amorphous Si28B6P4O75 (BPSG, 3 B : 2 P : 14 Si), reaction B-O + H2O → B-OH + H-O of one molecule with one B-O bond, at one 1.35 Å bond picked as typical, with the attacked B bonded to 3 O, and the leaving O to 1 B and 1 Si at an angle of 142° to the bond, with the molecule beside it, before it reacts; r²SCAN+rVV10 (remark: the glass is a bond-switching model); distance between the attacked B and the leaving O: 1.35 Å; r(B_attacked–O_molecule): 3.72 Å; distance between the O of the molecule and the transferred H: 0.98 Å; distance between the leaving O and the transferred H: 4.34 Å